CrIr2Rh(010) in Ama2, 9.3 Å thick film / r2SCAN / net magnetization: 0.44 μ_B/atom
FeNi5(110) in P4/mmm, 6.9 Å thick film / SOGGA / net magnetization: 0.99 μ_B/atom
vanadium sesquioxide(11-20) in R-3, 7.2 Å thick film / r2SCAN (remark: doubtful) / net magnetization: 0.47 μ_B/atom
SbVS4 in C2/m / HSE03 / net magnetization: 0.32 μ_B/atom
Co6Pt2Ni in C2/m / vdW-DF2 / net magnetization: 1.22 μ_B/atom
IrNi4(110) in I4/m, 11.9 Å thick film / PBEsol / net magnetization: 0.29 μ_B/atom
Fe3Co(100) in P4/nmm, 8.4 Å thick film / HSE06 / net magnetization: 2.73 μ_B/atom
V4Fe5Ga(110) in P4/mmm, 8.0 Å thick film / r2SCAN (remark: doubtful) / net magnetization: 0.42 μ_B/atom